Crystal	Space group	System	Functional	Remark	Result
InNbO4	P2/c	-1% biaxial strain in the (001) plane	DFT-PBEsol	doubtful	harmonic mean of the directional hole effective masses 1.936 m_0
monoclinic ordered Hg0.25Zn0.75S0.25Se0.75	#8	-	DFT-HSE06	-	calculated bandgap 1.59 eV
tetragonal ordered Hf0.5Zr0.5PtPd2	#123	-0.8% isotropic strain within the (110) plane	DFT-r2SCAN	-	strain along the (110) plane normal 0.815 %
hexagonal WCoSb2	#194	-	PBEsol+DMFT	-	largest lasting magnetic moment of any d shell in the paramagnetic regime 0.126 μ_B; largest instantaneous d-shell moment m_inst 1.314 μ_B; mass enhancement factor 1.185
trigonal MnCs2F6	#164	-	DFT-PBEsol	-	V/N 17.6 Å3/atom
orthorhombic Al4Pt2W2Nb	#21	under an applied pressure of 4 GPa	DFT-r2SCAN	-	D(E) averaged from about 0.2 eV below to about 0.2 eV above EF 0.628 states/eV per atom
monoclinic Zn2Cd3MgTe6	#8	-	DFT-HSE06	-	formation energy -0.65 eV/atom
tetragonal BiIn2Se	#123	-	DFT-HSE06	-	calculated bandgap 0.00 eV